DFT results

| compound | symmetry | case | method | remark | result |
|---|---|---|---|---|---|
| ordered Ga0.75Al0.25N | No. 215 | - | DFT-PBEsol | - | lowest optical phonon at the zone centre (negative if imaginary) 189.1 cm⁻¹; mean electronic relative permittivity 5.526; long-wavelength refractive index (mean over directions) 2.351; birefringence (extraordinary less ordinary index) 0.000 |
| ordered HfSn0.5Ge0.5O4 | No. 71 | uniaxial [100] strain of -1.2% | DFT-PBEsol | - | lowest optical phonon at the zone centre (negative if imaginary) 54.52 cm⁻¹; mean electronic relative permittivity 4.577; long-wavelength refractive index (mean over directions) 2.139 |
| K3MoBr6 (potassium molybdenum bromide) | No. 225 | - | DFT-r2SCAN | - | lattice constant a 11.29 Å; density 3.195 g/cm³; mean distance to the nearest neighbour 2.920 Å |
| GdLuGaAlO6 | No. 8 | in the LuInGaAlO6 lattice | DFT-PBE | - | calculated band gap 2.74 eV |
| L12 AuCu3 | No. 221 | in the PdCu3 lattice | PW91 | - | lowest optical phonon at the zone centre (negative if imaginary) 140.4 cm⁻¹ |
| NaLaZr2O6 (sodium lanthanum zirconium oxide) | No. 44 | - | WC | - | calculated band gap 3.79 eV |
| h-MgO | No. 194 | - | DFT-r2SCAN | doubtful: it includes the strain energy of another functional's geometry | energy relative to the rocksalt structure 63.45 meV/atom |
| HgZnS2 | R3m | -2.4% biaxial strain in the (11-20) plane, other dimensions held | DFT-PBEsol | - | mean in-plane stress, positive in tension -4.117 GPa |
| ordered HgTe0.5S0.5 | No. 123 | at p = 1 GPa | DFT (LDA) | - | density of states within about 0.2 eV of the Fermi level 0.439 states/eV per atom; mean Fermi velocity 7.329 10⁵ m/s |
| ZrWN (zirconium tungsten nitride) | No. 156 | - | DFT (LDA) | - | density of states within about 0.2 eV of the Fermi level 0.325 states/eV per atom; mean Fermi velocity 6.078 10⁵ m/s |
| Ga5AlN6 (gallium aluminum nitride) | No. 8 | uniaxial [010] strain of -2.4% | DFT-PBE | - | hole mass (harmonic mean over directions) 0.474 m_e; energy relative to the unstrained cell 6.261 meV/atom; uniaxial stress, positive in tension -7.161 GPa |
| ordered Mg0.5Zn0.5S | No. 123 | - | SevenNet-0 (machine-learned potential) | - | shear modulus (Hill average) 36.83 GPa; Young's modulus (Hill average) 94.95 GPa; elastic constant C11 132.1 GPa; elastic constant C12 33.83 GPa; elastic constant C13 59.60 GPa; elastic constant C33 105.5 GPa |
| AuCr2CoO4 | C2/m | - | MACE-MPA-0 (machine-learned potential) | - | bulk modulus 139 GPa |
| Na5AgF6 | P2/m | +1.6% uniaxial strain along [100] | DFT (LDA) | - | mean electron effective mass 0.68 m_e |
| intermetallic NiAg3 | No. 123 | under uniaxial strain of -1.5% in the [110] direction, other dimensions fixed | EAM (force field) | without LO-TO splitting | highest zone-center phonon frequency 212 cm-1 |
| intermetallic RuCoNi2 | No. 166 | in the FeCoNi2 lattice | DFT-PBE | - | density of states within about 0.2 eV of the Fermi level 1.230 states/eV per atom; mean Fermi velocity 3.097 10⁵ m/s; spin polarisation near the Fermi level -31.31 %; largest spin moment on one atom 1.636 μB |